Calculations on orthorhombic KRbSbF₅ in No. 63 with HSEsol yield a net magnetic moment of 0.0 μB/atom. With r²SCAN+rVV10, we obtain for orthorhombic ordered Hg₀.₂₅Zn₀.₇₅Se in No. 31 a net magnetic moment of 0.0 μB/atom. With r2SCAN meta-GGA, we obtain for orthorhombic Al₅Ag₃Ba in No. 63 a net magnetic moment of 0.0 μB/atom. With r2SCAN meta-GGA, we obtain for monoclinic Ca₂O₂Cl₂ in No. 12 a net magnetic moment of 0.0 μB/atom. Calculations on LT-PtTiGe with r2SCAN meta-GGA yield a net magnetic moment of 0.0 μB/atom. Calculations on olivine Mg₂SiO₄ with r²SCAN+U yield a net magnetic moment of 0.0 μB/atom. With r2SCAN meta-GGA, we obtain for Au2HgIn2Sn in P-4m2 a net magnetic moment of 0.0 μB/atom. With HSE06 hybrid DFT, we obtain for monoclinic NbMg₂N₃ in No. 14 a net magnetic moment of 0.0 μB/atom. Calculations on CuMnInSe3 in Cm with r²SCAN+rVV10 yield a net magnetic moment of 0.0 μB/atom. Calculations on monoclinic Au₅Ca₄Ge₃ in No. 8 with r2SCAN meta-GGA yield a net magnetic moment of 0.0 μB/atom. Calculations on orthorhombic VTl₃O₄ in No. 44 with r2SCAN meta-GGA yield a net magnetic moment of 0.0 μB/atom. Calculations on tetragonal Ni₂LaGe₂ in No. 139 with r2SCAN meta-GGA yield a net magnetic moment of 0.0 μB/atom. Calculations on hexagonal GaSrGe in No. 194 with rev-vdW-DF2 yield a net magnetic moment of 0.0 μB/atom. With r2SCAN meta-GGA, we obtain for orthorhombic Al₃Co₅ in No. 65 a net magnetic moment of 0.7 μB/atom. Calculations on tetragonal Bi₂NiTi₄ in No. 140 with r²SCAN+rVV10 yield a net magnetic moment of 0.0 μB/atom. With r2SCAN meta-GGA, we obtain for Sr3CaHf4O12 in Pm a net magnetic moment of 0.0 μB/atom. Calculations on Ga3O3N in R-3m with r²SCAN+rVV10 yield a net magnetic moment of 0.0 μB/atom. With HSE06 hybrid DFT, we obtain for monoclinic MoBiSbO₆ in No. 5 a net magnetic moment of 0.0 μB/atom. Calculations on CaGeTe2 in Pm with r2SCAN meta-GGA yield a net magnetic moment of 0.0 μB/atom. Calculations on tetragonal Ga₇PdCa₂ in No. 115 with r2SCAN meta-GGA yield a net magnetic moment of 0.0 μB/atom. Calculations on Sr2Ag in C2/m with r2SCAN meta-GGA yield a net magnetic moment of 0.0 μB/atom. Calculations on trigonal Zr₆N in No. 162 with r2SCAN meta-GGA yield a net magnetic moment of 0.0 μB/atom. With r2SCAN meta-GGA, we obtain for LaRhCd3 in Pnma a net magnetic moment of 0.0 μB/atom. With r²SCAN+U, we obtain for rhombohedral NiHgF₆ in No. 148 a net magnetic moment of 0.0 μB/atom. With r²SCAN+rVV10, we obtain for tetragonal Sn₂In₂Rb in No. 139 a net magnetic moment of 0.0 μB/atom. Calculations on eta-Mn₃N₂ with r2SCAN meta-GGA yield a net magnetic moment of 0.0 μB/atom. With r2SCAN meta-GGA, we obtain for monoclinic TiP₃O₉ in No. 9 (remark: the magnetic order is undecided) a net magnetic moment of 0.1 μB/atom. Calculations on cubic Ru₁₇Mn₁₂ in No. 217 with r2SCAN meta-GGA yield a net magnetic moment of 0.0 μB/atom. With r2SCAN meta-GGA, we obtain for monoclinic InNi₂Ge in No. 11 a net magnetic moment of 0.0 μB/atom. Calculations on tetragonal AlZr₃ in No. 139 with r2SCAN meta-GGA yield a net magnetic moment of 0.0 μB/atom. Calculations on Zn2SiSe4 in I-42m with r2SCAN meta-GGA yield a net magnetic moment of 0.0 μB/atom. With r2SCAN meta-GGA, we obtain for monoclinic LiLaC₂N₄ in No. 11 a net magnetic moment of 0.0 μB/atom.